LAK on r²SCAN geometries predicts that a Ga atom (bonded to 4 O; 2.43 Å from the defect) at an O vacancy holding one H (charge -1; as H on metal; the missing O was bonded to 3 Ga; nearest metals Ga at 1.9 Å, Ga at 2.4 Å, Ga at 2.5 Å, Ga at 2.7 Å and Zn at 3.4 Å) in amorphous InGaZnO4 (cooled at 3 K/ps) (remark: such values missed their lab check; a learned potential made the glass; it may ionize in a larger cell; metals trap two of the electrons, and in HSE06 such forms are almost never as stable as charge +1) has a ⁷¹Ga quadrupolar coupling constant C_Q of 18.1 MHz.

LAK on r²SCAN geometries predicts that a Ga atom (neighbours O at 1.87, 1.88, 1.93, 1.98 and 2.02 Å; nearest metal Ga at 2.82 Å; 2.64 Å from the defect) at interstitial H (charge +1; as a hydroxyl; nearest metals Ga at 2.5 Å, Ga at 2.6 Å, Ga at 2.9 Å, Ga at 3.0 Å and Ga at 3.3 Å) in a-Ga2O3 (remark: such values missed their lab check; a learned potential made the glass) has a ⁷¹Ga quadrupolar coupling constant C_Q of -13.5 MHz and a quadrupole asymmetry parameter η of 0.10.